{"formula": "ordered Sn0.5Ge0.5S0.25Se0.75", "sg": "Pm, no. 6", "case": "nanosheet, 1 layer", "xc": "GLLB-SC", "reciprocal of the direction-averaged inverse hole effective mass [m₀]": 0.238}
{"formula": "1T-HfS2", "sg": "P-3m1", "xc": "DFT (LDA)", "reciprocal of the direction-averaged inverse hole effective mass [m₀]": 0.647}
{"formula": "BiSb3Se2Te4", "sg": "Cm, no. 8", "case": "nanosheet, 1 layer", "xc": "GLLB-SC", "remark": "doubtful", "reciprocal of the direction-averaged inverse hole effective mass [m₀]": 0.253}
{"formula": "Al12As9PSb2", "sg": "Pm, no. 6", "xc": "DFT (LDA)", "reciprocal of the direction-averaged inverse hole effective mass [m₀]": 0.223}
{"formula": "ordered Ge2Sn0.5Si0.5N4", "sg": "R3m, no. 160", "xc": "DFT (PBE)", "reciprocal of the direction-averaged inverse hole effective mass [m₀]": 0.747, "Hill-averaged shear modulus GH [GPa]": 152.8, "modulus of elasticity (Hill average) [GPa]": 369.1, "elastic stiffness coefficient c11 [GPa]": 443.7, "elastic stiffness coefficient c12 [GPa]": 116.4, "elastic stiffness coefficient c13 [GPa]": 79.84}
{"formula": "ordered Sn0.25Si0.25Ge0.5O2", "sg": "P2/m, no. 10", "xc": "revTPSS", "reciprocal of the direction-averaged inverse hole effective mass [m₀]": 1.413}
{"formula": "Ga3Li2NaS3Se3", "sg": "P31m, no. 157", "xc": "PBEsol+D3(BJ)", "remark": "doubtful", "reciprocal of the direction-averaged inverse hole effective mass [m₀]": 0.495}
{"formula": "LaScO3", "sg": "C2/m", "xc": "DFT (LDA)", "reciprocal of the direction-averaged inverse hole effective mass [m₀]": 2.174, "Hill-averaged shear modulus GH [GPa]": 44.33, "modulus of elasticity (Hill average) [GPa]": 120.9, "highest Gamma-point phonon wavenumber of the calculated cell [1/cm]": 631.1, "Poisson's ratio (Voigt–Reuss–Hill average)": 0.364, "longitudinal wave velocity of the polycrystalline aggregate [km s⁻¹]": 6.102}
{"formula": "ordered WSe1.75S0.25", "sg": "R3m, no. 160", "case": "nanosheet, 2 layers", "xc": "PBE+D3(BJ)", "reciprocal of the direction-averaged inverse hole effective mass [m₀]": 1.136}
{"formula": "BiBrO4SbY", "sg": "I4/mmm, no. 139", "xc": "DFT (PBEsol)", "reciprocal of the direction-averaged inverse hole effective mass [m₀]": 0.973, "highest Gamma-point phonon wavenumber of the calculated cell [1/cm]": 562.5, "YBi2O4Br–YSb2O4Br mixing energy (P4/mmm endmembers as reference) [meV per atom]": -15.27}
{"formula": "ordered In0.4Ga0.6P", "sg": "Imm2, no. 44", "xc": "PBE+D3(BJ)", "reciprocal of the direction-averaged inverse hole effective mass [m₀]": 0.181}
{"formula": "AlN4Sc2Y", "sg": "Cmmm, no. 65", "xc": "DFT (PBE)", "remark": "doubtful: the gap is so narrow that the bands may be inverted", "reciprocal of the direction-averaged inverse hole effective mass [m₀]": 0.354}
{"formula": "3R-MoSe2", "xc": "r²SCAN+rVV10", "reciprocal of the direction-averaged inverse hole effective mass [m₀]": 0.914, "measured": "MoSe2 (phase not stated): hole mass 0.75 m_e (monolayer, spin-resolved, heavier of two spin-split valence bands)"}
{"formula": "Ge2S5Sc2", "sg": "P-3m1, no. 164", "xc": "GLLB-SC", "reciprocal of the direction-averaged inverse hole effective mass [m₀]": 0.456}
{"formula": "Ga2SeS", "sg": "P3m1", "case": "sheet, 4 layers", "xc": "PBE+D3", "reciprocal of the direction-averaged inverse hole effective mass [m₀]": 4.015}
{"formula": "Zn6P3IBr2", "sg": "P31m", "xc": "DFT (LDA)", "remark": "doubtful: the gap is so narrow that the bands may be inverted", "reciprocal of the direction-averaged inverse hole effective mass [m₀]": 0.240}
{"formula": "ordered Sn0.75Si0.125Ge0.125O2", "sg": "Immm, no. 71", "xc": "DFT (LDA)", "reciprocal of the direction-averaged inverse hole effective mass [m₀]": 1.559, "Sn3GeO8–Sn3SiO8 mixing energy (Cmmm endmembers as reference) [meV per atom]": 2.103}
{"formula": "ordered Sn0.5Si0.5O2", "sg": "P2_1, no. 4", "xc": "mBJ", "remark": "doubtful", "reciprocal of the direction-averaged inverse hole effective mass [m₀]": 7.779}
{"formula": "ordered HfSTe0.75Se0.25", "sg": "P1, no. 1", "xc": "r²SCAN+D3(BJ)", "remark": "doubtful: the gap is so narrow that the bands may be inverted", "reciprocal of the direction-averaged inverse hole effective mass [m₀]": 0.264}
{"formula": "I2O6S", "sg": "C2/c, no. 15", "case": "nanosheet, 2 layers", "xc": "PBE+D3(BJ)", "reciprocal of the direction-averaged inverse hole effective mass [m₀]": 0.841}
{"formula": "ordered TiNCl0.5Br0.5", "sg": "R3m, no. 160", "xc": "revPBE", "reciprocal of the direction-averaged inverse hole effective mass [m₀]": 0.984}
{"formula": "AlO3Y", "sg": "R-3c, no. 167", "xc": "DFT (PBEsol)", "reciprocal of the direction-averaged inverse hole effective mass [m₀]": 0.933}
{"formula": "ordered In0.2Al0.8Sb", "sg": "Imm2, no. 44", "xc": "DFT (PBE)", "reciprocal of the direction-averaged inverse hole effective mass [m₀]": 0.135, "Hill-averaged shear modulus GH [GPa]": 26.76, "modulus of elasticity (Hill average) [GPa]": 67.39, "Poisson's ratio (Voigt–Reuss–Hill average)": 0.259, "Vickers hardness (empirical model) [GPa]": 4.040}
{"formula": "HfPtS2Se2", "sg": "Pm, no. 6", "xc": "LDA (VWN)", "reciprocal of the direction-averaged inverse hole effective mass [m₀]": 0.778}
{"formula": "C6HfSn5", "sg": "P31m, no. 157", "xc": "SCAN", "reciprocal of the direction-averaged inverse hole effective mass [m₀]": 0.390}
{"formula": "MoRb4S4", "sg": "P-43m, no. 215", "xc": "DFT (PBE)", "reciprocal of the direction-averaged inverse hole effective mass [m₀]": 2.420, "largest local magnetic moment (spin contribution) [μ_B]": 1.394}
{"formula": "CdPSe3", "sg": "R-3, no. 148", "case": "nanosheet, 2 layers", "xc": "DFT (LDA)", "reciprocal of the direction-averaged inverse hole effective mass [m₀]": 0.553}
{"formula": "BiNbO4", "sg": "Pmn2_1, no. 31", "xc": "DFT (LDA)", "reciprocal of the direction-averaged inverse hole effective mass [m₀]": 1.512}
{"formula": "LiTaO3", "sg": "C2/m", "xc": "DFT (PBEsol)", "remark": "doubtful", "reciprocal of the direction-averaged inverse hole effective mass [m₀]": 1.438}
{"formula": "GeI2LaY", "sg": "R3m, no. 160", "xc": "PBE+D3(BJ)", "remark": "doubtful: the gap is so narrow that the bands may be inverted", "reciprocal of the direction-averaged inverse hole effective mass [m₀]": 0.583}
{"formula": "ordered Sn0.75Ge0.25S1.5Se0.5", "sg": "C2/m, no. 12", "xc": "DFT (PBE)", "remark": "doubtful", "reciprocal of the direction-averaged inverse hole effective mass [m₀]": 0.685}
{"formula": "F3LiV", "sg": "R3c, no. 161", "xc": "PBEsol+U", "remark": "doubtful", "reciprocal of the direction-averaged inverse hole effective mass [m₀]": 4.577}